{"compound": "gas-phase dissociative electron attachment e⁻ + Ta(OEt)4 → Ta(OEt)3 + OEt⁻", "method": "B2GP-PLYP-D3(BJ)//ωB97X-D3(BJ)", "remark": "not checked against measurements", "thermochemical threshold energy at 0 K [eV]": 2.23}
{"compound": "gas-phase ion-pair formation e⁻ + RuCpMe(CO)2 → RuCp(CO)2⁺ + CH3⁻ + e⁻", "method": "r2SCAN-D4//ωB97X-D3(BJ)", "remark": "not checked against measurements", "thermochemical threshold energy at 0 K [eV]": 9.35}
{"compound": "the gas-phase dissociative ionization e⁻ + Ta(SiMe3)Cl4 → Ta(SiMe3)Cl3 + Cl⁺ + 2 e⁻", "method": "ωB97M-V//ωB97X-D3(BJ)", "remark": "not checked against measurements", "thermochemical threshold energy at 0 K [eV]": 16.84}
{"compound": "gas-phase dissociative electron attachment e⁻ + SiCl(OMe)2 → SiCl(OMe)⁻ + OCH3", "method": "PBE0-D3(BJ)//ωB97X-D3(BJ)", "remark": "not checked against measurements", "thermochemical threshold energy at 0 K [eV]": 2.27}
{"compound": "gas-phase ion-pair formation e⁻ + GaF3(NCMe) → GaF3⁻ + MeCN⁺ + e⁻", "system": "NCMe: acetonitrile", "method": "r2SCAN-D4//ωB97X-D3(BJ)", "remark": "not checked against measurements", "thermochemical threshold energy at 0 K [eV]": 10.94}
{"compound": "the gas-phase dissociative ionization e⁻ + Re(O)Me → ReMe + O⁺ + 2 e⁻", "method": "ωB97M-V//ωB97X-D3(BJ)", "remark": "not checked against measurements; includes a large, rough spin-orbit shift", "thermochemical threshold energy at 0 K [eV]": 20.10}
{"compound": "dissociative attachment process e + CHFCl₂ → H⁻ + CFCl₂ in the gas phase", "method": "PBE0-D3(BJ)//ωB97X-D3(BJ)", "remark": "not checked against measurements", "thermochemical threshold energy at 0 K [eV]": 3.34}
{"compound": "neutral loss of SH on electron ionization of gaseous Ta(SH)₅ (products: Ta(SH)₄⁺ + SH + 2 e⁻)", "method": "ωB97M-V//ωB97X-D3(BJ)", "remark": "not checked against measurements", "thermochemical threshold energy at 0 K [eV]": 9.37}
{"compound": "gas-phase dissociative ionization e⁻ + YCl3(OMe2) → YCl3 + Me2O⁺ + 2 e⁻", "method": "r2SCAN-D4//ωB97X-D3(BJ)", "remark": "not checked against measurements", "thermochemical threshold energy at 0 K [eV]": 10.85}
{"compound": "gas-phase ion-pair formation e⁻ + Ge(CH2tBu)Cl3 → GeCl3⁻ + CH2tBu⁺ (rearranged) + e⁻", "method": "r2SCAN-D4//ωB97X-D3(BJ)", "remark": "not checked against measurements", "thermochemical threshold energy at 0 K [eV]": 5.72}
{"compound": "gas-phase ion-pair formation e⁻ + AlCl2(NHMe) → AlCl(NHMe)⁺ + Cl⁻ + e⁻", "method": "ωB97M-V//ωB97X-D3(BJ)", "remark": "not checked against measurements", "thermochemical threshold energy at 0 K [eV]": 8.67}
{"compound": "gas-phase dissociative ionization e⁻ + WF6(PMe3) → WF6 + PMe3⁺ + 2 e⁻", "method": "r2SCAN-D4//ωB97X-D3(BJ)", "remark": "not checked against measurements", "thermochemical threshold energy at 0 K [eV]": 8.18}
{"compound": "gas-phase dissociative ionization e⁻ + Si(nPr)Cl2 → Si(nPr)Cl + Cl⁺ + 2 e⁻", "method": "CCSD(T)//ωB97X-D3(BJ)", "remark": "not checked against measurements", "thermochemical threshold energy at 0 K [eV]": 16.24}
{"compound": "dissociative attachment process e + BHI₂ → H⁻ + BI₂ in the gas phase", "method": "PBE0-D3(BJ)//ωB97X-D3(BJ)", "remark": "not checked against measurements", "thermochemical threshold energy at 0 K [eV]": 3.55}
{"compound": "gas-phase dissociative electron attachment e⁻ + ZnMe(tBu) → ZnMe + tBu⁻", "method": "B2GP-PLYP-D3(BJ)//ωB97X-D3(BJ)", "remark": "not checked against measurements", "thermochemical threshold energy at 0 K [eV]": 2.68}
{"compound": "gas-phase dissociative electron attachment e⁻ + BH(NMe2)2 → B(NMe2)2⁻ + H", "method": "PBE0-D3(BJ)//ωB97X-D3(BJ)", "remark": "not checked against measurements", "thermochemical threshold energy at 0 K [eV]": 4.54}
{"compound": "gas-phase ion-pair formation e⁻ + InH2(NMe3) → InH(NMe3)⁺ + H⁻ + e⁻", "method": "B2GP-PLYP-D3(BJ)//ωB97X-D3(BJ)", "remark": "not checked against measurements", "thermochemical threshold energy at 0 K [eV]": 7.68}
{"compound": "gas-phase dissociative ionization e⁻ + Ta(O)Me3 → Ta(O)Me2 + CH3⁺ + 2 e⁻", "method": "r2SCAN-D4//ωB97X-D3(BJ)", "remark": "not checked against measurements", "thermochemical threshold energy at 0 K [eV]": 13.48}
{"compound": "gas-phase dissociative electron attachment e⁻ + Ti(OEt) → Ti + OEt⁻", "method": "PBE0-D3(BJ)//ωB97X-D3(BJ)", "remark": "not checked against measurements; a ground state's spin is unsure", "thermochemical threshold energy at 0 K [eV]": 2.64}
{"compound": "the gas-phase dissociative electron attachment e⁻ + GaMe2F → GaMeF⁻ + CH3", "method": "PBE0-D3(BJ)//ωB97X-D3(BJ)", "remark": "not checked against measurements", "thermochemical threshold energy at 0 K [eV]": 1.57}
{"compound": "gas-phase dissociative electron attachment e⁻ + SiEt3 → SiEt2 + C2H5⁻", "method": "CCSD(T)//ωB97X-D3(BJ)", "remark": "not checked against measurements", "thermochemical threshold energy at 0 K [eV]": 2.72}
{"compound": "polar dissociation of an isolated SnCl₂I₂ molecule to SnCl₂I⁺ and I⁻ by electron impact", "method": "PBE0-D3(BJ)//ωB97X-D3(BJ)", "remark": "not checked against measurements", "thermochemical threshold energy at 0 K [eV]": 7.68}
{"compound": "dissociative ionization of gas-phase InCl₃(AsH₃) by electron impact to give InCl₂(AsH₃)⁺ + Cl + 2e⁻", "method": "PBE0-D3(BJ)//ωB97X-D3(BJ)", "remark": "not checked against measurements", "thermochemical threshold energy at 0 K [eV]": 10.85}
{"compound": "gas-phase dissociative electron attachment e⁻ + GaCl2(NMe3) → GaCl(NMe3) + Cl⁻", "method": "r2SCAN-D4//ωB97X-D3(BJ)", "remark": "not checked against measurements", "thermochemical threshold energy at 0 K [eV]": -0.70}